Calculations on CH2CHCH2(a) → CH2CHCH(a) + H(a) on the Ir(100) facet with harmonic transition-state theory on optB88-vdW//rev-vdW-DF2 (remark: the same calculation in rev-vdW-DF2 missed its lab check on barriers) yield a log10 of the forward rate constant in s⁻¹ (200 °C) of 10.0, a log10 of the forward rate constant in s⁻¹ (300 °C) of 10.6, a log10 of the forward rate constant in s⁻¹ (400 °C) of 11.0 and a log10 of the backward rate constant in s⁻¹ (300 °C, per site at unit coverages) of 7.3. With harmonic transition-state theory on optB88-vdW//rev-vdW-DF2, we obtain for the reaction N2* → 2 N* on Rh(100) (remark: the same calculation in rev-vdW-DF2 missed its lab check on barriers) a log10 of the forward rate constant in s⁻¹ (200 °C) of -1.0, a log10 of the forward rate constant in s⁻¹ (300 °C) of 1.4, a log10 of the forward rate constant in s⁻¹ (400 °C) of 3.2, a log10 of the backward rate constant in s⁻¹ (300 °C, per site at unit coverages) of -2.6 and a log10 of the reaction probability per collision from the gas (300 °C) of -9.8.